DFT results

Zr (space group P63/mmc), in shear on (0001) along [1-100], other stresses relaxed; DFT (r2SCAN); strain perpendicular to the slip plane at a shear strain of 17.5% 0.4 %; strain perpendicular to the slip plane at a shear strain of 19.2% 0.5 %; strain perpendicular to the slip plane at a shear strain of 21% 0.5 %
unmodified copper (100), ordered monolayer of the alkyne C8H6 (R-C≡CH → RCC* + ½ H2, R = phenyl), 4.51 molecules per square nanometre, with 2 in the computational cell; optB88-vdW on rev-vdW-DF2 geometries (remark: not checked against measurements); monolayer formation energy per molecule from the uncoated substrate and the vapor (negative values favorable) -1.45 eV
gas-phase dissociative electron attachment e⁻ + MgCp(SiMe3) → Mg(SiMe3) + Cp⁻; B2GP-PLYP-D3(BJ)//ωB97X-D3(BJ) (remark: not checked against measurements); 0 K thermochemical limit for the reaction 1.81 eV
gas-phase dissociation IrCp(CO)(NCMe) → IrCp(NCMe) + CO, NCMe: acetonitrile; ωB97M-V//ωB97X-D3(BJ) (remark: not checked against measurements); bond dissociation energy at 0 K 1.57 eV
sinoite (Si2N2O), (Al_Si–H_i) defect complex, minimum-energy configuration at every charge state; HSEsol (remark: not checked against measurements); trace of the relaxation volume tensor for q = +1, EF at the VBM 1.8 Å^3; relaxation volume ΔV_rel of the +1 charge state, Fermi energy at the conduction band edge 11.2 Å^3
cubic cobalt silicide (CoSi2) (space group Fm-3m), solute Be atoms, Δμi ≤ 0 and vacancy E_f ≥ 0 as the only bounds on the rich limits, no limits from other compounds; RPBE on r²SCAN geometries (remark: not checked against measurements); equilibrium activation energy for diffusion by the interstitial mechanism, relative to its most stable site (Co-rich limit) 2.45 eV; equilibrium activation energy for diffusion by the interstitial mechanism, relative to its most stable site (Si-rich limit) 2.69 eV
Ruddlesden-Popper-type Sr4Ti3O10 with calcium substituting for 2 of the strontium atoms in 2 formula units, lowest arrangement found, stress-free, space group Pc, the ideal Ruddlesden-Popper cell's axes a ≤ b, single domain at 0 K and fixed strain; r²SCAN+rVV10 with PBEsol's Born charges and ε∞ (remark: this method missed its lab check; the Ruddlesden-Popper cell can't hold tilts that may lower it; the cell is polar, so this may be a frozen ferroelectric's response); dielectric constant along b between fields of ±1 MV/cm 115; P_ind along b (E = 1 MV/cm, stiffer sense) 9.32 μC cm⁻²; charged energy density for a b-axis field of 1 MV/cm with the dielectrically stiffer polarity 4.11 J/cm³; induced polarisation along the b axis at 1 MV/cm (softer polarity) 10.90 μC cm⁻²; stored energy density at 1 MV/cm along the b axis for the softer field polarity 5.10 J/cm³
Cl-covered diamond(100) at 4.0 Cl atoms/nm², starting from the clean (2×1) symmetric-dimer surface, removal of one surface atom as CCl(g), 1.01 nm² supercell; RPBE//r²SCAN+rVV10 (remark: not checked against measurements; an upper bound; its electronic state is in doubt; r2SCAN+rVV10's magnetism here may be an artefact); lowest removal energy found among the sites, with any ligands supplied by the surface 7.52 eV
polar orthorhombic (Pca21) HfO2 with Be on 3.12% of the cation sites and compensating vacancies on 1.56% of the O sites, (001) film at 0% biaxial strain, one quasi-random Hf31BeO63 cell, uniform polarization reversal with the polar and spacer layers swapping roles; r²SCAN+rVV10 (remark: not checked against measurements); energy barrier to polarisation reversal, ΔEb 53.9 meV per formula unit; ΔE between final and initial polarization states, E_final − E_initial, with dopants kept on their original sites -0.9 meV per formula unit; Ps = ΔP/2 along the c axis 47.4 μC cm⁻²
α-cristobalite SiO2(101) at a hydroxyl coverage of 4.9 nm⁻² (one OH per silanol Si), reaction O-GeH3* + H2O → O-GeH2(OH)* + H2 (co-reactant's ligand exchange; following O-H* + Ge2H6 → O-GeH3* + GeH4; the grafted Ge is bonded to one O of the surface; GeH3 = germyl), cell area 1.63 nm²; RPBE//r²SCAN+rVV10 (remark: not checked against measurements); reactant adsorption energy (negative if bound) -0.31 eV; reaction energy from separated reactants to separated products -0.33 eV; energy of the adsorbed products relative to the separated reactants, prior to desorption -0.30 eV; volatile by-product desorption energy -0.03 eV
Pd(111) (clean surface), surface Pd atom (bonded to H and 9 Pd, and to Si of the adsorbate; 0.1 Å above the adsorbate-free surface's top heavy atom) beside reacted SiH4 (split into SiH (on Pd) and 3 × H (on Pd)), surface concentration Γ = 0.95 nm⁻²; RPBE ΔSCF on r²SCAN+rVV10 geometries (remark: its lab check passed, but had no case like this; other products may be lower); BE(Pd 3d5/2) relative to the Fermi edge with single-line experimental calibration 336.01 eV; XPS chemical shift of Pd 3d5/2 from the substrate component 0.93 eV
wurtzite AlN, (Be_Al–Va_Al) defect complex, charge -1, spin 3/2, about Cs symmetry, nucleus: N with 3 Al at 1.85 to 1.86 Å, 3.47 Å from the atom with the most spin, mean of 2 alike; DD-PBE0 on HSE06 geometries (remark: a state with opposed spins is lower; the ground state is unsure); ¹⁴N isotropic hyperfine coupling constant 10.1 MHz; nitrogen-14 anisotropic hyperfine parameter (A∥ − a)/2 8.46 MHz; quadrupolar coupling constant CQ for nitrogen-14 3.53 MHz; Voronoi spin population of the atom 0.546 electrons
β-Si3N4 (space group P6_3/m), (C_N–Va_N) defect complex, at N sites with 3 Si neighbors (average 1.74 Å) and 3 Si neighbors (average 1.74 Å), spin moment 1 μB in the -1 charge state and 0 μB in the -2 charge state, with the -1 charge state in a metastable structure; DFT (r2SCAN) (remark: the pair isn't bound at some charges; such energies were too low in their lab check); vertical optical emission energy, conduction band to defect, charge -1 before capture 1.04 eV; Franck-Condon photoionization energy for electron release from charge -2 2.89 eV; vertical emission energy for recombination of a valence band hole with the defect in charge state -2 2.10 eV; vertical photoionization energy for hole emission from charge state -1 3.94 eV
gaseous W(GeH3O)(OH)Cl2; PW6B95-D3(BJ)//ωB97X-D3(BJ) (remark: strong spin-orbit coupling is left out); ΔEST (singlet minus triplet) 17.4 kJ mol⁻¹
m-ZrO2(-111) surface, adsorbate-free, reaction GaMe3 → GaMe2* + Me* (dissociative adsorption), cell area 1.33 nm²; r²SCAN+rVV10 (remark: the saddle may be that of another motion); saddle-point distance R(Ga···O) of the bond formed in the reaction 1.84 Å; saddle-point distance R(C···Zr) of the bond formed in the reaction 2.29 Å; TS bond length of the scissile Ga-C bond 3.15 Å
amorphous In-Zn-O with In:Zn = 1:3, Zn atom (bonded to 4 O; 2.36 Å from the defect) at interstitial H (charge -1; as a hydroxyl; nearest metals Zn at 2.2 Å, Zn at 2.4 Å, Zn at 2.5 Å, Zn at 2.5 Å and Zn at 2.6 Å); DFT (r2SCAN) (remark: such values missed their lab check; a learned potential made the glass; it may ionize in a larger cell; metals trap two of the electrons, and in HSE06 such forms are almost never as stable as charge +1); ⁶⁷Zn C_Q 19.2 MHz; ηQ 0.56